BaCuSn3 (space group I4mm, #107) was studied in r2SCAN+rVV10, where its volume equals 26.4 Å³/atom.

K2S7Sb4 (space group C2/c, #15) was studied in HSE06, where its calculated least direct gap equals 2.47 eV and its calculated band gap with spin-orbit coupling equals 2.25 eV.

Within r2SCAN+rVV10, CaMgGeO4 (space group Pnma) is found to have an elongation of the equilibrium shape of 1.01, a flatness of the equilibrium shape of 1.24, a share of the equilibrium shape on its main form of face of 33 %, a mean surface energy of the equilibrium shape of 1.34 J/m², a formation energy of a 5 nm particle of -2.595 eV per atom and a sphericity of the equilibrium shape of 0.928.

A neutral O vacancy (V_{O}) in Cd2CoO6Te (space group P2_1/c, #14) was studied in r2SCAN+U, where its change of the net moment by a vacancy equals 0.00 μB.

Be7PtS16Zn8 (space group P1, #1) was studied in r2SCAN (remark: the magnetic order is undecided), where its magnetic moment equals 0.06 μB/atom.

Within PBEsol, stannite CdCu2GeTe4 is found to have a volume of 27.9 Å³/atom.

Within r2SCAN+rVV10, BCLi (space group P6_3/mmc, #194) is found to have a density of 2.18 g/cm³, an energy above competing phases of -88 meV/atom and a cohesive energy of 5.65 eV/atom.

Within r2SCAN+rVV10, Ge7OsTe16 (space group I-4, #82) is found to have a magnetic moment of 0.00 μB/atom.

Within r2SCAN, N3Ti2V2Zn (space group P6_3/mmc, #194) is found to have a largest atomic moment of 0.88 μB, a magnetisation of 0.00 T, a size of the spin polarisation at Fermi level of 0.00 % and a lead of parallel spins over the best other order of -32.7 meV per magnetic atom.

Within r2SCAN+rVV10, AsBiIn2 (space group P-4m2, #115) is found to have a mean surface energy of the equilibrium shape of 0.496 J/m², a share of the equilibrium shape on its main form of face of 63 %, a flatness of the equilibrium shape of 1, an elongation of the equilibrium shape of 1.01, a sphericity of the equilibrium shape of 0.93 and a formation energy of a 5 nm particle of -0.024 eV per atom.

The (010) surface of ordered ZnSn0.5Ge0.5N2 (space group Pmn2_1, #31) was studied in the study of adsorption in HSE06 (starting from r2SCAN's structures), where its adsorption energy of CO by HSE06 equals -0.31 eV.

AlCa24Co5O36 (space group P-3, #147) was studied in r2SCAN+U, where its bulk modulus equals 123 GPa.

Within r2SCAN, Mg8NbPd40Sb7 (space group I4/mmm, #139) is found to have a formation energy of -0.48 eV/atom.

Within r2SCAN, NiTe2V (space group Pmna, #53) is found to have a largest atomic moment of 1.77 μB, a magnetisation of 0.00 T, a size of the spin polarisation at Fermi level of 0.00 % and a lead of parallel spins over the best other order of -47 meV per magnetic atom.

Within GW (G0W0@r2SCAN), N2ScY (space group R-3m, #166) (start: r²SCAN) is found to have a calculated band gap of 1.02 eV.

Cu5NaS42Si6Y18 (space group R3, #146) was studied in r2SCANh, where its magnetic moment equals 0.00 μB/atom.